Computed values

Calculations on Bi2CrInO6 in R3, rhombohedral with HSE yield a largest local spin magnetic moment μ_spin of 2.616 Bohr magnetons.
Calculations on Te5Se3O16 in Pm, monoclinic with HSE06+D3(BJ) (remark: doubtful: the cell isn't fully relaxed) yield an atomic volume of 15.0 Å³/atom.
With HSE, we obtain for GeSn9 in R3m a density of states within about 0.2 eV of the Fermi energy of 0.035 states/eV per atom.
Calculations on SrAuO2 in P4/mmm, tetragonal with optPBE-vdW yield an atomic volume of 15.7 Å³/atom.
Calculations on ordered Cd0.5Mg0.5Se in Pmc2_1, orthorhombic with r²SCAN yield a lowest q = 0 optical phonon frequency ν_opt (minus sign if imaginary) of 36.24 cm^-1.
Calculations on NiYScSiO6 in R3, rhombohedral with GGA-PBEsol yield a formation energy from the elements of -2.74 eV atom⁻¹.
With rSCAN, we obtain for Cs2AuAs in Cmcm, orthorhombic (at 6 GPa) an atomic volume of 30.2 Å³/atom.
With PET-OMat-S+D3(BJ) (machine-learned potential), we obtain for RhAlBr6 in C2, monoclinic an atomic volume of 26.4 Å³/atom.
Calculations on LaTaO4 in I4_1/a, tetragonal with PBE0 yield a computed lowest direct bandgap of 7.299 eV.
Calculations on Ag2HgSnS2TeSe in Cm, monoclinic with MACE-MPA-0+D3(BJ) (machine-learned potential) yield an isotropic aggregate V_S of 1.072 km s⁻¹ and an elastic Debye temperature θ_D of 120.3 K.
Calculations on InAl2P2Sb in I-4m2, tetragonal (at 2 GPa) with r²SCAN yield a lowest q = 0 optical phonon frequency ν_opt (minus sign if imaginary) of 73.57 cm^-1, an orientation-averaged phonon thermal conductivity at 300 K of 31.91 W/mK, a lattice contribution to the thermal conductivity normal to the c axis at 300 K of 36.45 W/mK and a direction-averaged lattice contribution to the thermal conductivity at 300 K with every element isotopically pure of 32.31 W/mK.
With optB88-vdW, we obtain for LaPdP in I41md a formation energy from the elements of -1.31 eV atom⁻¹.